Calculated properties

Calculations on HfZr2MoN4 (space group Pmmm) with SevenNet-l3i5 (machine-learned potential) yield a formation energy per atom of -1.34 eV atom⁻¹.